DFT results

Nb2N in P-31m, dissolved W, rich limits set by the pure elements or spontaneous vacancies, ignoring other compounds by optB86b-vdW on r²SCAN geometries (remark: the same calculation in r2SCAN missed its lab check) -> equilibrium activation energy of diffusion by Nb vacancies, from its most stable site (Nb-rich) 6.47 eV, equilibrium activation energy of diffusion by Nb vacancies, from its most stable site (N-rich) 4.90 eV
Nb$_{4}$N$_{3}$ in #139, Ru impurity, chemical potentials bounded by the elemental phases or spontaneous vacancy formation, competing compounds not considered by r²SCAN (remark: this method missed its lab check) -> equilibrium activation energy of diffusion by Nb vacancies, from its most stable site (Nb-rich) 4.76 eV, equilibrium activation energy of diffusion by Nb vacancies, from its most stable site (N-rich) 3.13 eV